MACE-MPA-0 (machine-learned potential) gives Ti4GeSi7 (P4mm) a V/N of 14.2 Å^3/atom.
PET-OMat-S (machine-learned potential) predicts that Fe₂La₂Si₂C (C2/m, No. 12) has a ΔEf of -0.61 eV/atom.
r²SCAN gives AgCu3 (Cmmm) a bulk resistivity at room temperature of 2.4 μΩ·cm.
r²SCAN gives NiCu₂O₂ (P-3m1, No. 164) a ΔEf of -0.59 eV/atom.